Calculated properties

Rh₂TeO₆ (P4₂/mnm) was studied in DFT-r2SCAN, where its formation energy equals -1.0 eV/atom. LuHfAu4 (P4/mmm) was studied in DFT-r2SCAN, where its formation energy equals -0.8 eV/atom. KInBiSb₂P (Pnma) was studied in DFT-r2SCAN, where its formation energy equals -0.3 eV/atom. Within r2SCAN+rVV10, NaLi2In3Se3S3 (P31m) is found to have a formation energy of -1.0 eV/atom. La₄Mg₂N₄S (P-3m1) was studied in r2SCAN+rVV10, where its formation energy equals -1.5 eV/atom. PdH (R3m) was studied in DFT-r2SCAN, where its formation energy equals -0.1 eV/atom. Mn₈FeGe₇N₁₆ (I-4) was studied in DFT-r2SCAN, where its formation energy equals -0.4 eV/atom. Tl₃InNb₄O₈F₈ (P1) was studied in r2SCAN+rVV10, where its formation energy equals -2.7 eV/atom.